Q: What does RPBE//rev-vdW-DF2 give for CCCHCHC(C)CC(ads) → CHCHCC(ads) + CCCC(ads) on Ru(10-15)?
A: The forward barrier E_a,fwd, referenced to the adsorbed reactant is 1.50 eV.